First-principles data

According to TASK, N replacing O, plus added F, near the interface of an amorphous SiO$_{2}$ layer on amorphous InGaZnO$_{4}$ (distance from interface 1 into the amorphous InGaZnO$_{4}$: 3.0 Å) (remark: one site in one model; a metastable level in HSE06; the glass itself may hold the carrier; includes a wider rearrangement of the stack; its depth differs with its charge; the same calculation in HSE06 missed its lab check) has a +1/0 trap level above the valence band edge of amorphous InGaZnO$_{4}$ of 1.74 eV.